| compound | space group | system | functional | remark | result |
|---|---|---|---|---|---|
| Li2O | Fm-3m | (111) surface, 10.5 Å film | PBE | doubtful: it includes the strain energy of another functional's geometry | surface energy γ 0.5 J/m2 |
| rhombohedral Bi2 S1 Se2 | R-3m, #166 | nanosheet, 2 layers | r²SCAN+rVV10 | - | VBM depth below vacuum 5.8 eV |
| alpha-quartz silica | P3221, #154 | N(O), 1 in 18 | r²SCAN | doubtful | max. atomic spin moment m_s 0.581 μ_B |
| orthorhombic As2 Ga3 P1(010) | Imm2, #44 | 18.0 Å film | LDA | - | VBM depth below vacuum 5.0 eV |
| cubic SrSi2 (strontium disilicide) | P4332, #212 | As(Si), 1 in 16 | PBE | - | theoretical gap between the highest occupied and lowest unoccupied levels 0.000 eV |
| orthorhombic TiSi (titanium monosilicide) | Cmmm, #65 | neutral Si(Ti), 32-atom cell, Ti-rich | MACE-MPA-0 (machine-learned potential) | - | E_f 2.4 eV |
| tetragonal C1 Si3 | P-4m2, #115 | - | PBEsol | - | lattice parameter a 3.411 Å; cell length c 5.011 Å |
| rhombohedral Ge1 S1 Se1 Sn1(11-20) | R3m, #160 | 4.0 Å film | PBE0@PBE | - | electron affinity χ 3.2 eV |
| monoclinic Ge2 Se1 Sn2 Te3 | Pm, #6 | - | LDA | - | DOS within ~0.4 eV of E_F 0.098 states/eV per atom; mixing enthalpy with respect to Pmn21 SnGeSe2 and Pmn21 SnGeTe2 17.75 meV atom⁻¹ |
| orthorhombic O4 Si1 Sn1 | Pmmm, #47 | - | PBEsol | - | formation energy per atom -2.1 eV/atom |
| trigonal C1 N1 Nb1 Ta1 | P3m1, #156 | Ti(Ta), 1 in 9 | PBE | - | ΔE_sub -0.7 eV |
| Au1 Pt1 Sn8 | - | (010)-cut slab, about 12 Å thick (on the ordered crystal's own axes), with Ga for the outermost Sn | PBE | - | theoretical band-gap energy 0.0 eV |
| monoclinic Ge2 N4 Si1 | P21/m, #11 | - | PBEsol | - | mass per unit volume 4.644 g/cm^3; ⟨d_NN⟩ 1.778 Å; lattice parameter a 7.882 Å; cell parameter along the b axis 3.023 Å; cell length c 7.914 Å; angle β between the conventional lattice vectors a and c 119.6 degrees |
| hexagonal Hf1 N2 Zr1(11-20) | P-6m2, #187 | 7.9 Å film | PBE | - | electron work function 3.8 eV |
| La5Sn3Cl | P63/mcm | - | r²SCAN | - | theoretical band-gap energy 0.0 eV |
| monoclinic As4 La1 Sr2 Ta1(100) | C2/m, #12 | 14.3 Å film | PET-MAD-S 1.6 (machine-learned potential) | - | surface energy γ 1.3 J/m2 |
| hexagonal niobium disilicide(0001) | - | 8.8 Å film | LDA | - | DOS within ~0.2 eV of E_F 0.798 states/eV per atom |
| LiOH | P4/nmm | sheet, 1 layer | HSE06@PBE | - | electron affinity χ 1.0 eV |
| orthorhombic Al1 Ga1 Sb2 | Pmn21, #31 | - | PBE | - | atomic volume 30 Å^3/atom |
| IrPtSi2 | - | (100) film, about 7 Å thick (on the ordered crystal's own axes) | LDA | - | DOS within ~0.2 eV of E_F 0.473 states/eV per atom |
| AlSb | Cmcm | - | PBEsol | - | lattice parameter a 5.605 Å; cell parameter along the b axis 6.273 Å; cell length c 5.220 Å |
| orthorhombic Si4 Ta1 W1(010) | Cmmm, #65 | 12.0 Å film | SevenNet-l3i5 (machine-learned potential) | - | surface energy γ 1.5 J/m2 |
| gahnite (zinc aluminate) | - | neutral Al(Zn), 28-atom cell, from the pure elements | RPBE | doubtful: it includes the strain energy of another functional's geometry | E_f -0.2 eV |
| triclinic C2 Nb1 Ta1 | P1, #1 | Mo(Nb) (site 2 of 3), 1 in 6 | r²SCAN | - | ΔE_sub 1.6 eV |